crystal, symmetry, system, method, remark, result
Co11Cu3, "P-6m2, No. 187", -, PBEsol, -, elastic constant C13 119.1 GPa; elastic constant C33 398.0 GPa; elastic constant C44 80.35 GPa; largest spin moment on one atom 1.620 μB; Poisson's ratio (Hill average) 0.316
IrPdCuGa (110), "F-43m, No. 216", 6.3 Å slab, r2SCAN, -, theoretical band gap 0.00 eV
CaPdAuAg (100), "I-4m2, No. 119", 4.2 Å slab, r2SCAN, -, density of states within about 0.2 eV of the Fermi level 0.332 states/eV per atom
SrZnO2, Pnma, "(100) surface, 11.6 Å film", HSE03, "doubtful: the cells may differ in a second way, such as a distortion that only some of them made, so their differences needn't come from the stated change", electron affinity 3.49 eV